DFT results

When Cl/Ag(100) with 0.8 Cl atoms nm⁻² adsorbed on the originally clean surface (1.33 nm² cell) is calculated with r2SCAN+rVV10 (remark: from a provisional projection), the mean ICOHP per Cl-Ag bond, added Cl with 4 Ag neighbors is -0.64 eV and the mean BO(Cl–Ag) by ICOBI, added Cl bonded to 4 Ag is 0.10.